| crystal | symmetry | case | theory | highest spin magnetic moment among all atomic sites [Bohr magnetons] |
|---|---|---|---|---|
| Rb2RhF6 | P-3m1 | (11-20) face, 5.9 Å thick | r2SCAN | 0.624 |
| Pr2SOTe | F222 | - | HSE06 | 1.904 |